First-principles data

HSE06-D3(BJ) on r2SCAN+rVV10 geometries gives one Ar atom on free-standing monolayer h-BN with a single B vacancy (remark: r2SCAN+rVV10 missed its lab check on the few such cases measured; partly strain, at r2SCAN+rVV10's lattice constant) a potential energy at the permeation saddle point relative to infinite gas–sheet separation of 5.47 eV and a permeation barrier from the physisorbed state of 5.56 eV.
HSE06-D3(BJ) on r2SCAN+rVV10 geometries predicts that one N2 molecule on free-standing graphene with a divacancy whose 4 rim atoms are replaced by O (remark: r2SCAN+rVV10 missed its lab check on the few such cases measured; partly strain, at r2SCAN+rVV10's lattice constant) has a potential energy at the permeation saddle point relative to infinite gas–sheet separation of 4.83 eV and a permeation barrier from the physisorbed state of 4.96 eV.